r²SCAN gives palladium copper antimonide (Pd4Cu5Sb) [P-1, no. 2] a density of states at the Fermi level of 0.28 per eV per atom.
r²SCAN predicts that intermetallic Mg4Pd5In [P4/mmm, no. 123] has a number of 4d electrons per palladium atom in filled states of 9.6, a normalized first moment of the occupied Pd 4d projected density of states about EF of -3.22 eV, a number of 5s electrons per indium atom in filled states of 1.1, a normalized first moment of the occupied In 5s projected density of states about EF of -6.59 eV, a number of 5p electrons per indium atom in filled states of 2.3 and a normalized first moment of the occupied In 5p projected density of states about EF of -3.68 eV.
r²SCAN gives intermetallic YPt2CuAl [I-4m2, no. 119] a Vzz(Al) of -0.52 ×10²¹ V/m², an aluminum electric field gradient (EFG) asymmetry parameter of 0.00, an Al NQCC (absolute value) of 1.84 MHz and a highest nuclear quadrupole resonance frequency of aluminum of 0.553 MHz.
r²SCAN gives cesium chromium selenide (CsCr3Se3) [P63/m, no. 176] a nearest-neighbour Cr–Se distance of 2.54 Å and a nearest-neighbour Cs–Se distance of 3.74 Å.
r²SCAN predicts that calcium copper aluminum sulfide (CaCu2AlS4) [I-42m, no. 121] has a partial DOS of Ca 3d states at EF per eV and Ca atom of 0.032, a partial DOS of Cu 3d states at EF per eV and Cu atom of 0.55, a partial DOS of Al 3p states at EF per eV and Al atom of 0.033 and a partial DOS of S 3p states at EF per eV and S atom of 0.32.
r²SCAN gives intermetallic Sc2Ru2Al [Immm, no. 71] an average volume per atom of 17.6 Å^3/atom.
HSE06 predicts that sodium barium tin telluride (Na2BaSnTe4) [I-42m, no. 121] has a computed minimum direct band gap of 1.13 eV, a computed band gap including spin-orbit coupling of 1.13 eV and a computed SOC-corrected minimum direct gap of 1.13 eV.
r²SCAN predicts that intermetallic Ba2SrCaPt [P4/mmm, no. 123] has a heat of formation of -0.43 eV per atom.
r2SCAN+rVV10 predicts that sodium strontium gallium phosphide (Na3Sr3GaP4) [P63mc, no. 186] has a stiffness coefficient c11 of 75.7 GPa, a stiffness coefficient c12 of 26.5 GPa, a stiffness coefficient c13 of 21.7 GPa, a stiffness coefficient c33 of 85.2 GPa and a stiffness coefficient c44 of 26.7 GPa.
r²SCAN predicts that lanthanum gallium silicide (La2GaSi2) [Immm, no. 71] has a Vzz(La) of 8.99 ×10²¹ V/m², a lanthanum electric field gradient (EFG) asymmetry parameter of 0.43, a La NQCC (absolute value) of 44.8 MHz, a highest nuclear quadrupole resonance frequency of lanthanum of 9.41 MHz, a Vzz(Ga) of -8.42 ×10²¹ V/m² and a gallium electric field gradient (EFG) asymmetry parameter of 0.02.
r²SCAN predicts that C15 HfMo2 has a Mo–Mo nearest-neighbor distance of 2.67 Å and a nearest-neighbour Hf–Mo distance of 3.13 Å.
r²SCAN predicts that intermetallic Zr2Ir5Sn [Pbam, no. 55] has a partial DOS of Zr 4d states at EF per eV and Zr atom of 0.14, a partial DOS of Ir 5d states at EF per eV and Ir atom of 0.42, a partial DOS of Sn 5s states at EF per eV and Sn atom of 0.015 and a partial DOS of Sn 5p states at EF per eV and Sn atom of 0.11.
r2SCAN + SOC predicts that TlYIn2O6 [R3] has an electronic band gap at the r2SCAN+SOC level of 1.71 eV.
r²SCAN gives intermetallic NiRhAl2 [P4/mmm, no. 123] an average volume per atom of 12.6 Å^3/atom.
r²SCAN predicts that intermetallic Ru2Rh4Pt3 [C2/m, no. 12] has a 400–700 nm absorption cross section per volume of a sphere in water in the small-particle limit of 6.6 μm²/μm³ and a 700–1350 nm absorption cross section per volume of a sphere in water in the small-particle limit of 1.5 μm²/μm³.
r2SCAN+rVV10 predicts that C7H6AgI2NS [P21/c, no. 14] has a mean atoms-in-molecules (AIM) basin volume for Ag of 24.0 Å³, a mean atoms-in-molecules (AIM) basin volume for C of 10.6 Å³, a mean atoms-in-molecules (AIM) basin volume for N of 13.8 Å³, a mean atoms-in-molecules (AIM) basin volume for H of 5.7 Å³, a mean atoms-in-molecules (AIM) basin volume for S of 25.9 Å³ and a mean atoms-in-molecules (AIM) basin volume for I of 47.6 Å³.
r²SCAN predicts that high boracite (Mg3B7O13Cl) has an average QTAIM charge of Mg of 1.78 e, an average QTAIM charge of B of 2.43 e, an average QTAIM charge of O of -1.65 e and an average QTAIM charge of Cl of -0.89 e.
r2SCAN+rVV10 predicts that Ge1 In1 S3 [C2/m, no. 12] has an electron effective mass along b of 0.17 m₀, a me* (11° from [101]) of 0.63 m₀ and a conduction-band effective mass along the [10−1] axis of 0.89 m₀.
r²SCAN gives intermetallic V2Ir5Pt [Amm2, no. 38] a heat of formation of -0.52 eV per atom.
r2SCAN+U predicts that CrPaOsO6 [P-31c] has a number of 3d electrons per chromium atom in filled states of 4.1, a centroid of the occupied Cr 3d PDOS (E_VBM = 0) of -3.64 eV, a number of 6d electrons per protactinium atom in filled states of 1.5, a centroid of the occupied Pa 6d PDOS (E_VBM = 0) of -5.76 eV, a number of 5f electrons per protactinium atom in filled states of 1.6 and a centroid of the occupied Pa 5f PDOS (E_VBM = 0) of -3.75 eV.
r²SCAN gives thorium platinum arsenide (ThPtAs) [P3m1, no. 156] a (ρλ)_max (worst transport axis) of 25.5 ×10⁻¹⁶ Ω m².
HSE06 gives Y2Ti2O7 (yttrium dititanate) [C2/m, no. 12] a computed minimum direct band gap of 5.74 eV and a computed band gap including spin-orbit coupling of 5.66 eV.
r²SCAN predicts that chromium cobalt indium carbide (CrCo2InC) [P4/mmm, no. 123] has a dip position in the reflection spectrum of 410 nm and a reflectivity at the bottom of the spectral dip of 34 %.
r2SCAN+U gives barium nickel osmium oxide (Ba2NiOsO6) [Fm-3m, no. 225] an average QTAIM charge of Ba of 1.60 e, an average QTAIM charge of Ni of 1.41 e, an average QTAIM charge of Os of 2.48 e and an average QTAIM charge of O of -1.18 e.
r²SCAN predicts that intermetallic La3RhPt2In3 [P-62m, no. 189] has a bulk modulus K of 91 GPa.
r²SCAN gives Ti4ON [I41md] an average imaginary part of the interband relative permittivity (800–2500 nm) of 26.
r2SCAN+rVV10 predicts that C11H8IN3O [P-1, no. 2] has a stiffness coefficient c24 of 0.6 GPa, a stiffness coefficient c25 of 1.1 GPa, a stiffness coefficient c26 of 0.3 GPa, a stiffness coefficient c34 of -9.7 GPa, a stiffness coefficient c35 of 4.6 GPa and a stiffness coefficient c36 of -0.3 GPa.
GW (G₀W₀@r2SCAN) predicts that Al2 B2 Ca1 O7 [R-3c, no. 167] has a computed Eg of 8.33 eV.
r2SCAN+rVV10 gives C2H2AgN7O4 [P212121, no. 19] an electron band mass of 7.50 m₀.
r²SCAN predicts that recoil-free γ-ray resonance absorption by antimony-121 in zirconium nickel palladium antimonide (Zr3Ni2Pd2Sb4) [Pm, no. 6] has an average isomer shift relative to InSb of 1.86 mm/s.
r2SCAN+rVV10 gives As1 Bi1 Ca4 I2 [P2/m, no. 10] an electron band mass of 0.47 m₀.
r²SCAN predicts that intermetallic CoPd3Al6 [P3m1, no. 156] has an average imaginary part of the interband relative permittivity (800–2500 nm) of 19.